rVV10 predicts that a sheet of TiS3 in P21/m (3 layers) has a cleavage energy of 0.43 J m⁻².

PET-MAD-S 1.6+D3(BJ) (machine-learned potential) predicts that a two-dimensional crystal of AlGa$_{2}$In$_{3}$S$_{3}$Se$_{3}$ in Cm, monoclinic (2-layer stack) has a cleavage energy of 0.30 J m⁻².